Simulation summary

When yttrium orthoferrite (space group R-3c) is calculated with LAK, the density of electronic states g(E) within roughly 0.2 eV on either side of the Fermi level is 0.194 states/eV per atom, the spin polarization ratio near the Fermi energy is -6.93 % and the largest atomic spin magnetic moment is 4.124 Bohr magnetons. When silicon carbide (space group P3m1) (at 0.5 gigapascals) is calculated with DFT (LDA), the density of electronic states g(E) within roughly 0.2 eV on either side of the Fermi level is 0.192 states/eV per atom. When Ta2RuNiSi2 (space group R-3m) is calculated with DFT-PBE (remark: doubtful), the density of electronic states g(E) within roughly 0.2 eV on either side of the Fermi level is 0.234 states/eV per atom. When Au2AgSn (space group P-6m2) (ε_biax = -0.8% in the (0001) plane) is calculated with DFT-PBEsol, the density of electronic states g(E) within roughly 0.2 eV on either side of the Fermi level is 0.464 states/eV per atom, the Fermi-surface average of vF is 8.420 10⁵ m/s, the strain energy is 0.588 meV/atom and the mean biaxial stress (tension positive) is -0.334 GPa. We ran MS2 on AuAg2Bi2 (space group Cmce) and found that its density of electronic states g(E) within roughly 0.2 eV on either side of the Fermi level is 0.398 states/eV per atom. When Na4CaCS (space group P-6m2) is calculated with DFT-PBEsol (remark: doubtful), the density of electronic states g(E) within roughly 0.2 eV on either side of the Fermi level is 0.127 states/eV per atom. When GeSiCSn (space group R3m) is calculated with LAK, the density of electronic states g(E) within roughly 0.2 eV on either side of the Fermi level is 0.321 states/eV per atom and the Fermi-surface average of vF is 9.174 10⁵ m/s. We ran DFT-r2SCAN on TaWRu3Co3 (space group P4mm) (ε_biax = -0.75% in the (001) plane) and found that its density of electronic states g(E) within roughly 0.2 eV on either side of the Fermi level is 0.756 states/eV per atom, its strain energy is 1.924 meV/atom and its mean biaxial stress (tension positive) is -3.199 GPa. We ran DFT-r2SCAN on SnGe3 (space group P-4m2) (-1% biaxial strain in the (110) plane) and found that its density of electronic states g(E) within roughly 0.2 eV on either side of the Fermi level is 0.025 states/eV per atom, its strain energy is 1.869 meV/atom and its mean biaxial stress (tension positive) is -1.170 GPa. We ran DFT-PBE on Ir6PbGe (space group P-6m2) (remark: doubtful) and found that its density of electronic states g(E) within roughly 0.2 eV on either side of the Fermi level is 0.641 states/eV per atom. We ran WC on HfNbC2 (space group P4/mmm) (ε_biax = -1.6% in the (100) plane) and found that its density of electronic states g(E) within roughly 0.2 eV on either side of the Fermi level is 0.300 states/eV per atom and its Fermi-surface average of vF is 7.070 10⁵ m/s. When IrCuAl (space group F-43m) is calculated with DFT (LDA), the density of electronic states g(E) within roughly 0.2 eV on either side of the Fermi level is 0.445 states/eV per atom and the Fermi-surface average of vF is 4.965 10⁵ m/s.